DFT results

- Ge3Si6C (space group R3m): mBEEF (remark: doubtful: it includes the strain energy of another functional's geometry) formation energy 0.23 eV atom⁻¹
- TaPd6Ni2 (space group C2/m): DFT-r2SCAN formation energy -0.21 eV atom⁻¹
- Ba8LaYS10 (space group P4): DFT-PBEsol formation energy -2.12 eV atom⁻¹
- TiNbRh2Cu (space group Ama2): r²SCAN+rVV10 formation energy -0.33 eV atom⁻¹
- TaSn2S6 (space group R-3): r²SCAN+D3(BJ) formation energy -0.78 eV atom⁻¹
- Ga4TeS3 (space group C2/m), P1 order with 50% unlike pairs: SevenNet-0+D3(BJ) (machine-learned potential) formation energy -0.61 eV atom⁻¹
- CsCdGaP2 (space group C2/m): WC (remark: doubtful: it includes the strain energy of another functional's geometry) formation energy -0.34 eV atom⁻¹
- MgIr2Sn2 (space group Pmmn): SevenNet-l3i5 (machine-learned potential) formation energy -0.36 eV atom⁻¹
- ordered Cs0.5K0.5ZnBi (space group P-3m1): DFT-HSE06 formation energy -0.35 eV atom⁻¹
- Ti4RuZn (space group P4/mmm): DFT-r2SCAN formation energy -0.38 eV atom⁻¹
- TiAl2Pt (space group P4/mmm): DFT-PBEsol formation energy -0.79 eV atom⁻¹
- PbHgSSe (space group P2/m): rSCAN (remark: doubtful: it includes the strain energy of another functional's geometry) formation energy -0.37 eV atom⁻¹